formula  symmetry  functional  remark  lowest q = 0 optical phonon frequency ν$_{opt}$ (minus sign if imaginary) [cm^-1]
cubic AgCu$_{4}$Ta  F$\bar{4}$3m  HSE  -  89.05
tetragonal ordered PbPtS$_{0.5}$Se$_{1.5}$  P4mm  GGA-PBEsol  -  21.90
triclinic Hg$_{3}$Pb$_{2}$Rb$_{2}$S$_{8}$  P$\bar{1}$  GGA-PBEsol  -  21.66
monoclinic Mg$_{3}$Se$_{5}$TeZn$_{3}$  C2/m  PET-MAD-S 1.6 (machine-learned potential)  -  -45.75
triclinic C$_{2}$H$_{7}$ClN$_{4}$O$_{4}$Se  P$\bar{1}$  rVV10  -  41.76
tetragonal AgFeRh$_{2}$  P4/mmm  SevenNet-0 (machine-learned potential)  not the ground state; doubtful: it relaxed to a cell whose proportions differ from the given one's by over 8%  93.03
hexagonal Co$_{7}$Mn  P$\bar{6}$m2  GGA-PBEsol  doubtful  148.3
orthorhombic BaO$_{5}$PdSr$_{2}$  Immm  PET-MAD-S 1.6 (machine-learned potential)  -  -259.6
hexagonal Co$_{2}$In$_{3}$Y$_{3}$  P$\bar{6}$2m  HSE  -  79.67
tetragonal ordered Mg$_{0.5}$Hg$_{0.5}$SnAs$_{2}$  I$\bar{4}$  GAM  -  40.08
Co3Fe  Pmmn  EAM (force field)  -  117.0
triclinic C$_{18}$H$_{18}$Br$_{2}$N$_{2}$O$_{2}$  P$\bar{1}$  HSE06+D3(BJ)  -  33.38
monoclinic CoF$_{4}$Ge  C2/c  PET-OMat-S (machine-learned potential)  -  -118.4
tetragonal CoPd$_{2}$Zn  P4mm  GGA-PBEsol  -  115.2
Na3Ba3As2Bi  P-62m  MACE-MPA-0+D3(BJ) (machine-learned potential)  -  60.78
Ag8In3Au  R3m  PET-MAD-S 1.6 (machine-learned potential)  -  -47.49